Formula & Case & Method & Remark & Result \\
\hline
H-terminated diamond(111), with one H on each top C atom & ordered monolayer of the alkyne C14H26 (C-H* + R-C≡CH → C-CH=CHR*, R = dodecyl) & r2SCAN+rVV10 on rev-vdW-DF2 geometries & this kind of calculation missed its lab check & energetically most favorable coverage on a per-molecule basis (out of 3.65, 4.56 and 5.21) 4.56 molecules/nm² \\
bare m-HfO$_{2}$($\bar{1}$11) surface & ordered monolayer of the carboxylic acid C7H5F9O2 (R-COOH → RCOO* + H*, R = 1H,1H,2H,2H-perfluorohexyl, H* on a surface anion) & BEEF-vdW on rev-vdW-DF2 geometries & this kind of calculation missed its lab check & optimal packing density in terms of energy per molecule, comparing 2.29 and 3.44 2.29 molecules/nm² \\
bare Ru(0001) substrate & ordered monolayer of C6H6O (R-OH → RO* + ½ H2, R = phenyl) & r2SCAN+rVV10 on rev-vdW-DF2 geometries & this kind of calculation missed its lab check; at one density or more, a ring has leant over, and binds through its carbons & energetically most favorable coverage on a per-molecule basis (out of 3.17, 3.97 and 4.54) 3.97 molecules/nm² \\
bare Au(111) substrate & ordered monolayer of C6H6O (R-OH → RO* + ½ H2, R = phenyl) & BEEF-vdW on rev-vdW-DF2 geometries & this kind of calculation missed its lab check; without the herringbone reconstruction & energetically most favorable coverage on a per-molecule basis (out of 3.43, 3.92 and 4.58) 4.58 molecules/nm² \\
H-passivated Ge(111) surface with one H per top-layer Ge & ordered monolayer of the alkene C20H40 (Ge-H* + R-CH=CH2 → Ge-CH2CH2R*, R = octadecyl) & optB88-vdW on rev-vdW-DF2 geometries & this kind of calculation missed its lab check & optimal packing density in terms of energy per molecule, comparing 3.61 and 4.81 4.81 molecules/nm² \\